First-principles data

Task: estimate the r2SCAN meta-GGA result for ZnPd2AuO6 (space group Cmmm).
Answer: E$_{form}$ -0.63 eV/atom

Task: estimate the DFT (PBEsol) result for BaUO$_2$Br$_6$ (space group P1).
Answer: E$_{form}$ -1.75 eV/atom

Q: What does r2SCAN+rVV10 give for RbYSe$_4$ (space group P4/nbm)?
A: The E$_{form}$ is -1.37 eV/atom.

Q: What does r2SCAN+rVV10 give for cesium oxotetrafluorovanadate(V) (CsVOF$_4$) (space group P2$_1$/c)?
A: The E$_{form}$ is -3.11 eV/atom.

Q: What does r2SCAN meta-GGA give for VAsP (space group C2/m)?
A: The E$_{form}$ is -0.50 eV/atom.

Task: estimate the r2SCAN meta-GGA result for MgZnMo$_3$N$_5$ (space group Pmm2) (spin polarisation off).
Answer: E$_{form}$ -0.67 eV/atom

Q: What does r2SCAN meta-GGA give for Li8Ca3MgF16 (space group Pmm2)?
A: The E$_{form}$ is -3.56 eV/atom.

Q: What does DFT (PBEsol) give for CaNiCu$_4$ (space group P$\bar{6}$m2)?
A: The E$_{form}$ is -0.12 eV/atom.

Q: What does r2SCAN meta-GGA give for La2PdPtP2 (space group P-6m2)?
A: The E$_{form}$ is -1.50 eV/atom.

Q: What does r2SCAN meta-GGA give for CaPb$_2$O$_3$ (space group Pmmm)?
A: The E$_{form}$ is -1.61 eV/atom.

Task: estimate the r2SCAN meta-GGA result for Lu3InZr2F20 (space group P1).
Answer: E$_{form}$ -3.97 eV/atom

Q: What does r2SCAN meta-GGA give for KAlSn (space group P4/nmm)?
A: The E$_{form}$ is -0.23 eV/atom.

Task: estimate the r2SCAN meta-GGA result for Zn$_8$Ga (space group P$\bar{3}$1m).
Answer: E$_{form}$ 0.04 eV/atom

Task: estimate the r2SCAN meta-GGA result for BaPd (space group Fm$\bar{3}$m).
Answer: E$_{form}$ -0.46 eV/atom

Task: estimate the r2SCAN+rVV10 result for ordered NaIn$_{0.5}$Al$_{0.5}$Te$_2$ (space group I$\bar{4}$).
Answer: E$_{form}$ -0.76 eV/atom

Q: What does r2SCAN meta-GGA give for TiNi$_2$ZnAl$_4$ (space group I4/mmm)?
A: The E$_{form}$ is -0.53 eV/atom.

Q: What does r2SCAN+rVV10 give for zinc sulfate (ZnSO$_4$) (space group Cmcm)?
A: The E$_{form}$ is -1.62 eV/atom.
Experiment gives ZnSO4 (zinkosite, Pnma) a formation enthalpy of -985.3 kJ/mol, or -1.702 eV/atom (298.15 K).

Task: estimate the r2SCAN meta-GGA result for Nb5Ga4 (space group P63/mcm).
Answer: E$_{form}$ -0.42 eV/atom

Task: estimate the r2SCAN meta-GGA result for antiperovskite TlCa3N.
Answer: E$_{form}$ -0.76 eV/atom

Task: estimate the r2SCAN meta-GGA result for CaGaGe (space group P6$_3$/mmc).
Answer: E$_{form}$ -0.62 eV/atom

Q: What does r2SCAN meta-GGA give for TiRhH (space group P4/mmm)?
A: The E$_{form}$ is -0.58 eV/atom.

Q: What does r2SCAN meta-GGA give for Li$_2$NiAsH (space group P4/mmm)?
A: The E$_{form}$ is -0.40 eV/atom.

Task: estimate the r2SCAN meta-GGA result for SrGe$_2$B$_2$O$_8$ (space group Pnma).
Answer: E$_{form}$ -2.42 eV/atom

Q: What does DFT (PBEsol) give for Lu2YS4 (space group Cmmm)?
A: The E$_{form}$ is -2.08 eV/atom.